amorphous Si₃N₄ surface with 4.3 NH₂ nm⁻² and 4.3 NH nm⁻², reaction Ru(dmbd)(CO)3 → RuC9H10O3(NH2)* (in which the surface's Si-N bond parts, with what it took from the surface in brackets; Ru(dmbd)(CO)3 = tricarbonyl(2,3-dimethylbutadiene)ruthenium) at a full inhibitor layer of acetylacetone (enol) (bound by Hacac + NH2* → C5H7O2* + NH3; 3.4 per nm²), less one molecule per cell,, in-plane cell area 1.16 nm², pressure of the gas 10 Pa | transition-state theory on optB88-vdW//r²SCAN+rVV10 (remark: not checked against measurements; its edge-sharing tetrahedra may be unusually reactive; one patch of a glass that a learned potential made; the slab has a lower form; with estimated vibrations) | log k (base 10, k in s⁻¹) for the surface reaction from the adsorbed state at 250 °C -6.3
clean (0001) facet of Ru, reaction Mo(NtBu)2(NMe2)2 → Mo(NtBu)(NMe2)2* + NtBu* (Mo(NtBu)2(NMe2)2 = bis(tert-butylimido)bis(dimethylamido)molybdenum), in-plane cell area 1.57 nm², pressure of the gas 10 Pa | transition-state theory on rev-vdW-DF2//r²SCAN+rVV10 (remark: this method missed its lab check on sticking probabilities; other bonds change too; with estimated vibrations) | log k (base 10, k in s⁻¹) for the surface reaction from the adsorbed state at 250 °C 10.7
amorphous SiO2 with 4.1 OH per nm², reaction Ru(tmm)(CO)3 → Ru(tmm)(CO)2* + CO (Ru(tmm)(CO)3 = tricarbonyl(trimethylenemethane)ruthenium) at a full inhibitor layer of butyltrihydroxysilane (bound by Si(nBu)(OH)3 + H* → SiC4H11O2* + H2O; 2.8 per nm²), 1.45 nm² cell, gas at 10 Pa | transition-state theory on HSE06-D3(BJ)//r²SCAN+rVV10 (remark: not checked against measurements; from a constrained structure, not a true saddle; one patch of a glass that a learned potential made; the slab has a lower form; with estimated vibrations) | log k (base 10, k in s⁻¹) for the surface reaction from the adsorbed state at 250 °C -20.7
amorphous Al₂O₃ with 7.2×10¹⁴ OH/cm², reaction Zr(NMe2)4 → Zr(NMe2)3* + NMe2* (Zr(NMe2)4 = tetrakis(dimethylamido)zirconium), in-plane cell area 1.11 nm², pressure of the gas 10 Pa | transition-state theory on rev-vdW-DF2//r²SCAN+rVV10 (remark: this method missed its lab check on sticking probabilities; crowded by its periodic images; includes a surface proton's move; one patch of a glass that a learned potential made; other bonds change too; the saddle may be that of another motion; the slab has a lower form; with estimated vibrations) | log k (base 10, k in s⁻¹) for the surface reaction from the adsorbed state at 250 °C 2.5
amorphous Si₂N₂O (1.7 NH₂/nm², 3.4 OH/nm², 3.4 NH/nm²), reaction O-H* + AsH3 → O-AsH2* + H2, in-plane cell area 1.18 nm², pressure of the gas 10 Pa | transition-state theory on rev-vdW-DF2//r²SCAN+rVV10 (remark: this method missed its lab check on sticking probabilities; its edge-sharing tetrahedra may be unusually reactive; one patch of a glass that a learned potential made; the slab has a lower form; with estimated vibrations) | log k (base 10, k in s⁻¹) for the surface reaction from the adsorbed state at 250 °C -10.1
Cu₂O(100) with 5.6 bridging OH per 100 Å² (model for the native oxide on copper), reaction O-H* + Ru(tmm)(CO)3 → O-Ru(CO)3(tmm·H)* (Ru(tmm)(CO)3 = tricarbonyl(trimethylenemethane)ruthenium) at a full inhibitor layer of ethanol (bound by EtOH + OH* → C2H5O* + H2O; 5.6 per nm²), less one molecule per cell,, in-plane cell area 1.43 nm², pressure of the gas 10 Pa | transition-state theory on HSE06-D3(BJ)//r²SCAN+rVV10 (remark: not checked against measurements; with estimated vibrations) | log k (base 10, k in s⁻¹) for the surface reaction from the adsorbed state at 250 °C -9.4
clean (110) facet of Mo, reaction Mo(PhEt)2 → C16H19Mo* + H* (by C-H scission; Mo(PhEt)2 = bis(ethylbenzene)molybdenum) at a full inhibitor layer of trimethoxy(propyl)silane (bound by Si(nPr)(OMe)3 → SiC5H13O2* + CH2O* + ½ H2; 2.0 per nm²), less one molecule per cell,, in-plane cell area 1.54 nm², pressure of the gas 10 Pa | transition-state theory on optB88-vdW//r²SCAN+rVV10 (remark: not checked against measurements; from a constrained structure, not a true saddle; with estimated vibrations) | log k (base 10, k in s⁻¹) for the surface reaction from the adsorbed state at 250 °C 12.7 | decadic logarithm of the reverse reaction rate constant, k in s⁻¹, at 250 °C 2.0 | lg of the reactive collision probability at the surface at 250 °C 0.0
clean (110) facet of W, reaction MoO2Cl2 → MoO2Cl2* (between the inhibitors) at a full inhibitor layer of pyridine (bound by pyridine → C5H4N* + ½ H2; 4.7 per nm²), less one molecule per cell,, in-plane cell area 1.48 nm², pressure of the gas 10 Pa | transition-state theory on optB88-vdW//r²SCAN+rVV10 (remark: not checked against measurements; from a constrained structure, not a true saddle; the inhibitors move aside, over an unknown barrier; the top may be a constrained point on the way into the layer; with estimated vibrations) | log k (base 10, k in s⁻¹) for the surface reaction from the adsorbed state at 400 °C 7.5